According to PBEsol, a neutral Al vacancy (next to 3 Ga, 2 Ge and 5 W) in W<sub>3</sub>GaAl<sub>3</sub>Ge<sub>2</sub> (space group C2) (27-atom supercell) has an electronic density of states near the Fermi level (within about 0.4 eV) of 0.317 states/eV per atom.
At the LDA level, SrNiSn<sub>2</sub>Ge (space group I4mm) shows an electronic density of states near the Fermi level (within about 0.4 eV) of 0.331 states/eV per atom.
At the r²SCAN level, IrCo<sub>2</sub>Pt (space group P4/nmm) shows an electronic density of states near the Fermi level (within about 0.4 eV) of 0.912 states/eV per atom, a degree of spin polarisation around E<sub>F</sub> of -37.85 % and a largest local spin magnetic moment μ<sub>spin</sub> of 2.100 μB.
At the PBEsol level, Ga at the Si position (site 5 of 6) in Ti<sub>3</sub>VSi<sub>8</sub> (space group C2) (1 out of 24) shows an electronic density of states near the Fermi level (within about 0.4 eV) of 0.365 states/eV per atom.
According to PBEsol, a neutral Sb vacancy (site 1 of 2) in Pd<sub>12</sub>CuSb<sub>3</sub> (space group P4/mmm) (32-atom supercell) has an electronic density of states near the Fermi level (within about 0.4 eV) of 0.771 states/eV per atom.
According to PBEsol, a neutral Ta-on-Ru antisite (8-fold site) in Ti3TaRu4 (space group P4/mmm) (32-atom cell) has an electronic density of states near the Fermi level (within about 0.4 eV) of 0.471 states/eV per atom.
At the mBEEF level, ZrNbCoSi<sub>2</sub> (space group I-4m2) shows an electronic density of states near the Fermi level (within about 0.4 eV) of 0.578 states/eV per atom, a degree of spin polarisation around E<sub>F</sub> of -0.83 % and a largest local spin magnetic moment μ<sub>spin</sub> of 1.507 μB.
At the LDA level, Rh<sub>6</sub>Al<sub>6</sub>Si<sub>2</sub>Ge (space group R-3) shows an electronic density of states near the Fermi level (within about 0.4 eV) of 0.399 states/eV per atom.